Simulation summary

transition-state theory on optB88-vdW//r²SCAN+rVV10 (no better than guessing on published processes) run on bare TiN(100) versus amorphous SiO₂ with 4.1 OH per nm², initial uptake of MoCl5 after the inhibitor hexafluoroacetylacetone (enol) (100 Pa; a full layer wherever it stays), precursor gas at 10 Pa (remark: r2SCAN+rVV10 missed its lab check on sticking probabilities; first steps on ideal surfaces, not a film's selectivity; one patch of a glass that a learned potential made; the limits are for a further step that takes 1 s or no time; the slab has a lower form; this approach missed its lab check on selectivity; uptake on SiO2 may be too low; uptake on TiN(100) may be too low) finished: lower limit of log10 of the uptake rate on TiN(100) over that on SiO2 (250 °C) = -33.8, lower limit of log10 of the uptake rate on TiN(100) over that on SiO2 (400 °C) = -27.3, lower limit of log10 of the uptake rate on TiN(100) over that on SiO2 (550 °C) = -22.7, upper limit of log10 of the uptake rate on TiN(100) over that on SiO2 (250 °C) = -11.7, upper limit of log10 of the uptake rate on TiN(100) over that on SiO2 (400 °C) = -10.1, upper limit of log10 of the uptake rate on TiN(100) over that on SiO2 (550 °C) = -8.7
r²SCAN+rVV10 run on a-Si₃N₄ with 4.3 NH₂/nm² and 4.3 NH/nm², surface N atom (bonded to N of the adsorbate; 0.9 Å above the adsorbate-free surface's top heavy atom) beside reacted NF3 (split into N2 (with N from the slab, with no bond to the surface), 2 × F (on Si) and HF (with H from the slab, with no bond to the surface)), at a coverage of 0.86/nm² (remark: one small patch, and a learned potential made the glass; the surface is metastable, as it has a lower form; other products may be lower) finished: bond length N-N (to the adsorbate) = 1.09 Å
r²SCAN molecular dynamics run on F/Cu(111) at a coverage of 4.6 atoms/nm², recoil ejection of F from the surface, outermost F atom with 3 F-Cu bonds to the surface, 4.279 eV recoil along the outward surface normal, 0.66 nm² cell, 0 K, single trajectory (remark: the fragment may still share charge with the slab where its flight was stopped) finished: greatest force pulling the F back = 2.40 eV/Å, rise of the F at the greatest force = 0.80 Å, angle of its flight from the normal (as the F comes clear) = 1 degrees, kinetic energy of its lateral motion (as the F comes clear) = 0.00 eV, kinetic energy of the slab (as the F comes clear) = 0.06 eV, largest displacement in the slab (as the F comes clear) = 0.11 Å
HSE06 on r²SCAN geometries (VASP) run on gallium monophosphide (F4̄3m), Ge on P's site at the intrinsic stacking fault on (111), net charge -1 e (remark: not checked against measurements; uncertain by about 0.005 eV from the potential step across the fault) finished: segregation energy (on the site nearest the fault plane, negative if bound, from the side of the polar fault on which the guest's energy is lower) = -0.003 eV, segregation energy (on the lowest site near the fault, negative if bound, from the side of the polar fault on which the guest's energy is lower) = -0.005 eV
rev-vdW-DF2//r²SCAN+rVV10 run on clean (0001) facet of Ru, reaction HfCpCl3 → Hf(C5H5)Cl2* + Cl* (HfCpCl3 = trichloro(cyclopentadienyl)hafnium) at a full inhibitor layer of butanethiol (bound by BuSH → C4H9S* + ½ H2; 5.7 per nm²), less one molecule per cell,, 1.57 nm² supercell (remark: not checked against measurements; the inhibitors move aside, over an unknown barrier) finished: reaction energy (from the separated reactants to the adsorbed products) = 0.24 eV
DFT (r2SCAN) run on ruthenium monoaluminide (Pm3̄m), free-standing 0.81 nm diameter [111] nanowire, 20 atoms per unit cell, composition Al₁₀Ru₁₀ (remark: magnetic here, unlike the bulk, perhaps spuriously) finished: mean change in bond length on relaxing from the ideal cut = -1.8 %, largest distance between nuclei across the wire = 7.1 Å
hybrid DFT (HSE06) run on O-site N dopant in low-density a-InGaZnO₄ (5.24 g/cc), at an O site with original bond lengths of 1.81 and 1.85 Å (Ga–O) and 2.01 Å (Zn–O), EF at the CBM, relative to ½N₂ and ½O₂ (remark: a learned potential made the glass; not checked against measurements, and a related check on crystals missed; one site in one model; may include the glass's own relaxation; includes a lasting rearrangement of the glass) finished: formation energy (charge -1) = 3.97 eV
rev-vdW-DF2 run on O/Rh(110) penetration TS, 1.6 × 10¹⁴ O atoms/cm², between the preferred subsurface site in the top 2.15 Å and the preferred site 2.15–4.3 Å deep finished: largest displacement of a host atom = 0.90 Å, strain energy of the host lattice = 2.52 eV
ωB97M-V//ωB97X-D3(BJ) run on gas-phase dissociation Sn(iPr)(NMe2)3⁺ → Sn(NMe2)3⁺ + iPr (remark: not checked against measurements) finished: dissociation energy at 0 K = 1.74 eV
DFT (r2SCAN) run on alpha-quartz SiO2 (P3221), C on Si's site next to Mg on Si's site, charge -2, atom: O with 1 C at 1.28 Å and 1 Mg at 1.93 Å, 1.3 Å from the defect finished: Bader charge of O (ground state) = -1.36 e, change in the Bader charge of O (from the perfect crystal) = 0.26 e
r²SCAN+rVV10 run on (Al_Hf, V_O) defect pair at the 180° domain wall parallel to (010) in the polar orthorhombic Pca2₁ phase of HfO₂, with the tetragonal pattern reversed and the polar layers in register, which is locally Pbca, charge +1, defect at (0, 0, 0) and (0.25, -0.25, -0.25) of the non-polar parent's cell, 3-fold O site, one defect per 53 Å² of wall, wall moving with oxygen staying in its cation tetrahedron (remark: not checked against measurements; uncorrected for its images' field, which can attract the wall) finished: barrier for the wall to step through the defect (easier direction) = 0.946 eV, barrier for the wall to step through the defect (harder direction) = 1.164 eV, highest overall climb for the wall to pass the defect (easier direction) = 2.124 eV, highest overall climb for the wall to pass the defect (harder direction) = 2.453 eV
r²SCAN-D4/SMD//B3LYP-D4 run on reaction of H₃PO₄ with Ge(OH)F₂–OGe(OH)₃ (model compound for GeO₂) that cleaves the Ge–O linkage in aqueous solution, 3 additional explicit water molecules, 1 M etchant, associative mechanism (remark: this method missed its lab check) finished: Gibbs energy of the reactant complex relative to the separated reactants (25 °C) = -5.1 kJ/mol, Gibbs energy of the first transition state relative to the separated reactants (Ge-O forms, 25 °C) = 3.5 kJ/mol, Gibbs energy of the first intermediate relative to the separated reactants (adduct, 25 °C) = -23.4 kJ/mol, Gibbs energy of the second transition state relative to the separated reactants (Ge-O forms, 25 °C) = -7.0 kJ/mol, Gibbs energy of the second intermediate relative to the separated reactants (adduct, 25 °C) = -23.3 kJ/mol, Gibbs energy of the third transition state relative to the separated reactants (H transfer, 25 °C) = -14.5 kJ/mol
r²SCAN on r²SCAN+rVV10 geometries run on freestanding anatase (I41/amd) TiO₂ (101) slab with 4 cation layers, before adsorption (remark: not checked against measurements; these methods wrongly put other TiO2 phases below rutile) finished: energy relative to the bulk rutile (P42/mnm) phase = 158.7 meV per cation, energy of the crystal that it was cut from relative to the bulk rutile (P42/mnm) phase = -42.5 meV per cation
LAK on r²SCAN geometries run on In-Ga-Zn oxide (amorphous, 1:1:2 metal atomic ratio), O atom (bonded to 1 Ga and 2 Zn; 2.81 Å from the defect) at interstitial H (charge -1; as H on metal; nearest metals Zn at 1.7 Å, In at 1.9 Å, Zn at 3.2 Å, Ga at 3.3 Å and Ga at 3.3 Å) (remark: such values missed their lab check; a learned potential made the glass; usually not the lowest form at this charge) finished: quadrupole coupling C_Q of ¹⁷O = 3.64 MHz
ωB97M(2) with measured sublimation enthalpies run on the reaction 4 MoOCl3(g) + 8 HCOOH(g) → Mo(s) + 3 MoCl4(g) + 8 CO2(g) + 4 H2(g) + 4 H2O(g) (remark: the same calculation in ωB97M-V missed its lab check) finished: reaction enthalpy at 298 K = -1.31 eV
DFT (r2SCAN) run on ReSiTi (P6̄2m), r2SCAN lattice parameters and atomic positions finished: product ρλ of resistivity and mean free path (constant mean free path, along a) = 60.2 ×10⁻¹⁶ Ω m², product ρλ of resistivity and mean free path (constant mean free path, along c) = 19.8 ×10⁻¹⁶ Ω m², product ρλ of resistivity and mean free path (constant mean free path, from the conductivity's mean over directions) = 35.8 ×10⁻¹⁶ Ω m²